According to r2SCAN+rVV10, SiH$_2$Cl$_2$ precursor or reactant on a fluorinated monoclinic ZrO$_2$($\bar{1}$11) surface with 18.0 fluorine atoms per nm² (molecularly adsorbed at 0.75 per nm²) (remark: the surface is metastable, as it has a lower form) has a smallest interatomic distance between non-bonded adsorbate Cl and surface Zr atoms of 3.66 angstrom, a maximum adsorption-induced Si–Cl bond length change of 0.021 angstrom and a maximum adsorption-induced Si–H bond length change of -0.004 angstrom.